W5Ge3 (I4/mcm); r²SCAN; median-to-maximum ratio of the plasma frequencies along the three principal axes: 0.99; α_sol (flat surface): 39 %; light transmittance τ_v of a layer of thickness 200 nm under daylight illumination: 0.00 %; plasmonic quality factor −ε_1/ε_2 at 555 nm: 0.00; spectral reflectance at 555 nm: 51 %; polarization contrast in reflectance at 555 nm: 5 points
La₃B₂N₄ (Immm); r²SCAN; median-to-maximum ratio of the plasma frequencies along the three principal axes: 0.81; α_sol (flat surface): 73 %; light transmittance τ_v of a layer of thickness 10 nm under daylight illumination: 68 %; plasmonic quality factor −ε_1/ε_2 at 633 nm: 0.00; spectral reflectance at 633 nm: 20 %; polarization contrast in reflectance at 633 nm: 16 points
SnTe2 (P-3m1); r²SCAN; median-to-maximum ratio of the plasma frequencies along the three principal axes: 0.84; α_sol (flat surface): 26 %; light transmittance τ_v of a layer of thickness 10 nm under daylight illumination: 38 %; plasmonic quality factor −ε_1/ε_2 at 633 nm: 1.95; spectral reflectance at 633 nm: 83 %; polarization contrast in reflectance at 633 nm: 7 points
In2BiAs (I-42d); r²SCAN+rVV10 (remark: only rough, in a semimetal); median-to-maximum ratio of the plasma frequencies along the three principal axes: 0.87
YRh2Zn3 (P6/mmm); r²SCAN; median-to-maximum ratio of the plasma frequencies along the three principal axes: 0.69; α_sol (flat surface): 39 %; light transmittance τ_v of a layer of thickness 10 nm under daylight illumination: 29 %; plasmonic quality factor −ε_1/ε_2 at 633 nm: 0.16; spectral reflectance at 633 nm: 60 %; polarization contrast in reflectance at 633 nm: 20 points
Fe₇Ga (I4/mmm); r²SCAN; median-to-maximum ratio of the plasma frequencies along the three principal axes: 1; α_sol (flat surface): 37 %; light transmittance τ_v of a layer of thickness 10 nm under daylight illumination: 27 %; plasmonic quality factor −ε_1/ε_2 at 633 nm: 0.15; spectral reflectance at 633 nm: 53 %; polarization contrast in reflectance at 633 nm: 2 points
TmCu₂Ge₂ (I4/mmm); r²SCAN; median-to-maximum ratio of the plasma frequencies along the three principal axes: 1; α_sol (flat surface): 44 %; light transmittance τ_v of a layer of thickness 10 nm under daylight illumination: 31 %; plasmonic quality factor −ε_1/ε_2 at 633 nm: 0.12; spectral reflectance at 633 nm: 52 %; polarization contrast in reflectance at 633 nm: 13 points
SrLaBi (I4/mmm); r²SCAN; median-to-maximum ratio of the plasma frequencies along the three principal axes: 1; α_sol (flat surface): 59 %; light transmittance τ_v of a layer of thickness 10 nm under daylight illumination: 39 %; plasmonic quality factor −ε_1/ε_2 at 633 nm: 0.00; spectral reflectance at 633 nm: 33 %; polarization contrast in reflectance at 633 nm: 10 points